When a pair made of Nb on the Hf site and Sr on the Hf site in monoclinic HfO₂ (charge -2, spin 1/2, about C1 symmetry, nucleus: Hf with 7 O at 2.04 to 2.25 Å, 3.55 Å from the atom with the most spin) is calculated with DFT-HSE06 (remark: hardly checked against measurements for such a metal; the isotropic part lacks core polarization), the A_iso(¹⁷⁷Hf) is 6.25 MHz and the ¹⁷⁷Hf dipolar HFC A_dip (A∥ = A_iso + 2A_dip) is 0.28 MHz.
When the band of the Hf-Cl stretch of Cl bonded to Hf (the lower in wavenumber of 2 such; one mode per cell) at the reacting site after the step Ta-O-H* + HfCl4 → Ta-O-HfCl3* + HCl (earlier: TaCl5 binds at O-H and loses Cl as HCl, then H2O replaces the grafted group's Cl with OH, releasing HCl (four times)) on α-cristobalite SiO2(101) with 4.9 single silanols per nm² (1.6 nm² cell) is calculated with DFT-PBEsol (remark: not checked against measurements; the product may have lower forms; less sure, as it couples to atoms that were held; rough, from few k-points), the I_IR per cell (in-plane, x + y) is 7.8 km/mol.